Computed values

Calculations on In-site Pd (Pd_In) in fluorite-type PtIn2 (on 1 of 16 sublattice sites) with HSE06 hybrid DFT (remark: doubtful) yield a density of states N(E) averaged over approximately E_F ± 0.4 eV of 0.295 states/eV per atom.
With r2SCAN meta-GGA, we obtain for Ta2MoPd (P4/mmm) a density of states N(E) averaged over approximately E_F ± 0.2 eV of 0.790 states/eV per atom and an average v_F of 4.373 10⁵ m/s.
With PET-OMAD-S (machine-learned potential), we obtain for a Rb3Li2I5(010) slab (Immm) (6.1 Å thin film) a γ_surf of 0.09 J/m2.
Calculations on ScRh2Si (I4/mmm) with PET-OMAD-S (machine-learned potential) yield an atomic volume of 14.1 A^3/atom.
With r2SCAN meta-GGA, we obtain for HfPtNiZn (I-4m2) a lattice parameter a of 3.982 Å and a c-axis lattice parameter of 7.485 Å.
With TPSS, we obtain for a neutral Al-on-Nb antisite defect (Al_Nb) in YNb2Al4 (I4/mmm) (28-atom supercell, referenced to the pure elements) (remark: doubtful: it includes the strain energy of another functional's geometry) a ΔE_f of 0.50 eV.
Calculations on Sn2Ge3SeTe4 (R3m) with r2SCAN meta-GGA yield a heat of formation of -0.14 eV atom⁻¹.
With PBEsol+SOC, we obtain for 6H-BaFeO3 (P63/mmc) a density of states N(E) averaged over approximately E_F ± 0.4 eV of 0.267 states/eV per atom, a highest spin moment of any atom of 3.455 Bohr magnetons and a magnitude of the largest atomic orbital magnetic moment of 0.032 Bohr magnetons.
Calculations on Ti4Fe5Ga (P4/mmm) with DFT (PBEsol) yield a density of states N(E) averaged over approximately E_F ± 0.2 eV of 0.415 states/eV per atom, a G_VRH of 107.3 GPa, a modulus of elasticity (Hill average) of 275.1 GPa, a second-order elastic constant C11 of 401.1 GPa, a second-order elastic constant C12 of 116.8 GPa and a second-order elastic constant C13 of 113.7 GPa.
With DFT (PBEsol), we obtain for a ZnSe(11-20) slab (R3m) (10.0 Å thin film) a γ_surf of 0.39 J/m2. Experimentally, ZnSe (F-43m) has a surface energy of 0.6 J/m² ((110) face, fracture energy, fracture experiments).
With r2SCAN+D4, we obtain for Mg-site Au (Au_Mg) in calcium titanate-type MgAl2O4 (on 1 of 10 sublattice sites) a total magnetization of the cell of 1 Bohr magnetons and a highest spin moment of any atom of 0.507 Bohr magnetons.
With r2SCAN meta-GGA, we obtain for a (101) film of Ca5Ag4Zn (about 7 Å thick ({510} on the underlying cubic axes)) a density of states N(E) averaged over approximately E_F ± 0.2 eV of 0.601 states/eV per atom.
With r2SCAN meta-GGA, we obtain for Co-site Ge (Ge_Co) in A15 V3Co (on 1 of 8 sublattice sites) a density of states N(E) averaged over approximately E_F ± 0.4 eV of 0.971 states/eV per atom.
Calculations on Sr5SSe4 (I4/mmm) with DFT (PBEsol) yield a bulk modulus B_0 of 47 GPa.
With HISS, we obtain for the (110) surface of Hf5VRu4 (P4/mmm) (9.1 Å film) (remark: doubtful) a work function Φ of 4.32 eV.
With HISS, we obtain for a Ti2Rh6B(111) slab (Fm-3m) (18.0 Å thin film) (remark: doubtful: it includes the strain energy of another functional's geometry) a γ_surf of 2.59 J/m2.